HfAu2Sn in Fm-3m by DFT (LDA) → E_form -0.35 eV/atom